DFT results

BaCaAg2Sn2 (C2) by MS2 (remark: doubtful: it includes the strain energy of another functional's geometry) -> energy of mixing from BaAgSn and CaAgSn in the Imm2 structure 15.55 meV/atom